monoclinic MoTe₆V₂ [No. 12], -1.5% [010] uniaxial strain by DFT-LDA → calculated band gap 0.00 eV
hexagonal gallium sesquisulfide, biaxially strained by +2% in the (0001) plane by r2SCAN meta-GGA → energy relative to the unstrained cell 3.698 meV/atom, mean in-plane stress, positive in tension 1.265 GPa
monoclinic CaPb₄S₂Se₃ [No. 8] by r2SCAN-L (remark: doubtful: it includes the strain energy of another functional's geometry) → formation energy -0.99 eV/atom
rhombohedral Bi₂CaO₄ [No. 166] by rVV10 → electron effective mass 1.80 m_e